Computed values

barium calcium titanium oxide BaCaTi2O6 (space group P4/mmm, No. 123); DFT-PBE (remark: doubtful); hole eff. mass (directional harmonic avg.) 1.242 m_e